Calculated properties

r²SCAN gives CuRh2Se4 in C2/m a NN Rh–Se separation of 2.47 Å and a NN Cu–Se separation of 2.55 Å.
r²SCAN predicts that Bi2MoO6 in Pbca has a NN Mo–O separation of 1.88 Å and a NN Bi–O separation of 2.20 Å.